Task: estimate the EAM (force field) result for Ni2Co6Fe [C2/m, no. 12].
Answer: mean atomic volume 11.1 Å³/atom

Task: estimate the mBEEF result for KNaLiRhH6 [F-43m].
Answer: mean atomic volume 10.9 Å³/atom

Task: estimate the MACE-MPA-0 (machine-learned potential) result for TcRb3O4 [I-42m, no. 121].
Answer: mean atomic volume 22.3 Å³/atom

Task: estimate the HSE06 hybrid DFT result for ScYTe3 [P21/m, no. 11].
Answer: mean atomic volume 33.1 Å³/atom

Task: estimate the MACE-MPA-0 (machine-learned potential) result for CoSn [P63/mmc].
Answer: mean atomic volume 17.2 Å³/atom

Q: What does HISS give for Co6Hf3B3Si2Ge [Fmm2, no. 42]?
A: The mean atomic volume is 11.5 Å³/atom.

Task: estimate the DFT (PBEsol) result for Ta2V3W [R-3m].
Answer: mean atomic volume 15.2 Å³/atom

Task: estimate the MACE-MPA-0 (machine-learned potential) result for strontium pyroantimonate [Cmcm, no. 63].
Answer: mean atomic volume 14.7 Å³/atom

Task: estimate the r2SCAN meta-GGA result for Bi2La4AsN2 [C2/m, no. 12].
Answer: mean atomic volume 31.4 Å³/atom

Task: estimate the HSE06+D3 result for In3Al3Se2Te4 [Cm].
Answer: mean atomic volume 32.4 Å³/atom

Task: estimate the PET-OMat-S (machine-learned potential) result for Ni4Mn4Pd4CoFe3 [P2/m, no. 10].
Answer: mean atomic volume 12.8 Å³/atom

Q: What does HSE06 hybrid DFT give for BiSb3Se6 [P21/m, no. 11]?
A: The mean atomic volume is 29.6 Å³/atom.

Task: estimate the HSE06 hybrid DFT result for ordered Cs0.5Li2.5Bi [P3m1, no. 156].
Answer: mean atomic volume 28.5 Å³/atom

Task: estimate the r2SCAN meta-GGA result for BiSb3Ge2O10 [P1, no. 1].
Answer: mean atomic volume 14.6 Å³/atom

Q: What does PET-MAD-S 1.6 (machine-learned potential) give for Mo10Ta [C2/m, no. 12]?
A: The mean atomic volume is 16.0 Å³/atom.

Q: What does EAM (force field) give for Au2Pt7 [P-31m, no. 162]?
A: The mean atomic volume is 16.2 Å³/atom.